monoclinic Ba2CN2BrI (Cm), neutral vacant Ba site (site 2 of 2), 28 atoms/cell
functional: DFT-r2SCAN
net spin magnetic moment per cell: 2 μB
largest on-site spin moment: 0.275 μB

Ag2CdSiSeTe3 (Cm), (010) surface, 8.8 Å film
functional: TASK
IP: 5.48 eV

rhombohedral Ti4Rh3 (R-3), neutral Ti-on-Rh antisite, Rh-rich limit, 28-atom supercell
functional: DFT-HSE06
remark: doubtful: it includes the strain energy of another functional's geometry
formation energy: 2.89 eV

orthorhombic La3Al2Sn2(100) surface (Immm), 6.6 Å thick film
functional: DFT-HSE06
theoretical band gap: 0.00 eV

tetragonal ordered UNI0.25Cl0.75 (I4mm)
functional: DFT-PBEsol
net spin moment: 0.67 μ_B/atom

cubic Au7Zn (Fm-3m), substitutional Ag on the Zn site, 1-in-4 replacement
functional: DFT-HSE06
substitution energy: 0.41 eV

CaAgF3 (R3c), (11-20) surface, 11.9 Å film
functional: HISS
IP: 7.74 eV

RbWBr6 (R-3m)
functional: BEEF-vdW
remark: doubtful: a missing or small moment may come from starting with too little spin, or none
N(E) within ~0.4 eV of EF: 0.926 states/eV per atom

In2Ga3P2Sb3 (Cm)
functional: DFT-r2SCAN
cell length a: 14.13 angstrom
b lattice parameter: 4.264 angstrom
c-axis lattice parameter: 10.38 angstrom

monoclinic IrNiO4(001) surface (P2/c), 7.5 Å thick film
functional: DFT-PBEsol
net spin moment: 0.04 μ_B/atom

BeSnSb2, (110) film, around 11 Å in thickness, indices relative to the ordered structure's axes, outermost Sb exchanged for Bi
functional: optB86b-vdW
N(E) within ~0.2 eV of EF: 0.092 states/eV per atom

tetragonal ZrTi2C3 (I4/mmm), substitutional Si on the C site (next to 2 Ti and 4 Zr), 1-in-15 replacement
functional: BEEF-vdW
remark: doubtful: it includes the strain energy of another functional's geometry
substitution energy: 3.48 eV

tetragonal Ta2NbWC4 (P4mm)
functional: DFT-r2SCAN
N(E) within ~0.2 eV of EF: 0.345 states/eV per atom

bandylite (H4CuBO4Cl), substitutional Al on the B site, 1-in-4 replacement
functional: B1WC
theoretical energy separation between the highest filled and lowest empty states: 2.751 eV
net spin magnetic moment per cell: 4 μB
largest on-site spin moment: 0.743 μB

GaAl2BAs4 (R3m), Sn substituting for Ga, 1 in 4
functional: DFT-HSE06
theoretical maximum gap around the Fermi energy: 0.879 eV
theoretical energy separation between the highest filled and lowest empty states: 0.000 eV

tetragonal Nb6WPt(100) surface (I4/mmm), 11.4 Å thick film
functional: DFT-r2SCAN
surface energy σ: 2.42 J/m^2

trigonal Pd2CuIn (P3m1)
functional: PET-MAD-S 1.6 (machine-learned potential)
formation energy from the elements: -0.04 eV/atom

hexagonal ordered SrGa1.5Al0.5 (P-6m2), substitutional Sn on the Ga site (site 2 of 3), 1-in-12 replacement
functional: DFT-PBEsol
N(E) within ~0.4 eV of EF: 0.459 states/eV per atom

orthorhombic TaPt2Ni(100) surface (Pmmn), 4.4 Å thick film
functional: r2SCAN+rVV10
theoretical band gap: 0.00 eV

rhombohedral PtPdAgB(11-20) surface (R3m), 7.7 Å thick film
functional: DFT-HSE06
workfunction: 4.84 eV

cubic AuNiSb(110) surface (F-43m), 4.2 Å thick film
functional: DFT (LDA)
remark: doubtful: it includes the strain energy of another functional's geometry
surface energy σ: 1.17 J/m^2

tetragonal Ru2Ni3CuAl6 (P4mm)
functional: r2SCAN+rVV10
N(E) within ~0.4 eV of EF: 0.394 states/eV per atom

monoclinic BaWO4 (barium tungstate) (P2_1/m)
functional: DFT-r2SCAN
volume: 14.9 Å³/atom

Ag2TeS (Cmc21), (100) surface, 8.9 Å film
functional: DFT-HSE06
electron affinity: 3.79 eV

hexagonal ThNiAl(10-10) surface (P-62m), 6.0 Å thick film
functional: DFT-HSE06
theoretical band gap: 0.00 eV

cubic PuB12 (plutonium dodecaboride) (Fm-3m), (001) surface plane, 3.7 Å thick film
functional: PET-OMat-S (machine-learned potential)
surface energy σ: 3.19 J/m^2

SrZnGa (Imm2), (100) surface, 4.6 Å film
functional: PET-OMat-S (machine-learned potential)
surface energy σ: 0.63 J/m^2

orthorhombic RuB2 (ruthenium diboride) (Pmmn)
functional: DFT-r2SCAN
formation energy from the elements: -0.31 eV/atom

Ta2AlC MAX phase, substitutional Mn on the Al site, 25% Mn doping
functional: DFT-PBEsol
N(E) within ~0.4 eV of EF: 0.377 states/eV per atom

orthorhombic Sc5AsSe4 (Immm), neutral vacant Sc site (site 2 of 3), 30 atoms/cell
functional: DFT (LDA)
N(E) within ~0.4 eV of EF: 0.507 states/eV per atom

monoclinic TaWS3Se (Cm), sheet, thickness of 2 layers
functional: vdW-DF-cx
N(E) within ~0.2 eV of EF: 0.484 states/eV per atom

TiO2-II (Pbcn), Co substituting for Ti, 12.5% Co
functional: r2SCAN+rVV10
remark: doubtful: the run may have ended in a false, metastable or unconverged electronic or spin state
net spin magnetic moment per cell: 5 μB
largest on-site spin moment: 3.157 μB